DFT results

Task: estimate the r2SCAN result for Al4ZrNbO10 in Amm2, no. 38.
Answer: E_form -3.22 eV/atom

Task: estimate the SCAN+rVV10 result for ScNbO4 in C2/c, no. 15.
Answer: E_form -3.46 eV/atom

Q: What does RPA@PBEsol give for CrCo3 in Pm-3m (remark: doubtful: it includes the strain energy of another functional's geometry)?
A: The E_form is 0.16 eV/atom.

Q: What does PET-MAD-S 1.6+D3(BJ) (machine-learned potential) give for TiSnS4 in I-4, no. 82?
A: The E_form is -0.89 eV/atom.

Q: What does HSE06 give for CsCaSbCl6 in P312?
A: The E_form is -1.74 eV/atom.

Q: What does r2SCAN give for MgIrSn2 in Cmcm?
A: The E_form is -0.36 eV/atom.

Task: estimate the SevenNet-0 (machine-learned potential) result for CrNi2Al in P42/mmc, no. 131.
Answer: E_form -0.19 eV/atom

Task: estimate the TPSS result for Pb4CdTe5 in P-6m2 (remark: doubtful: it includes the strain energy of another functional's geometry).
Answer: E_form -0.27 eV/atom